Calculations on LaY2Se3 [#164] with r2SCAN+rVV10 yield a R(450 nm) of 16 %, a R(550 nm) of 47 %, a R(633 nm) of 62 % and a R(650 nm) of 65 %.
With r2SCAN, we obtain for Sc6As3TeS2 [C2/m] a R(450 nm) of 33 %, a R(550 nm) of 29 %, a R(633 nm) of 27 % and a R(650 nm) of 27 %.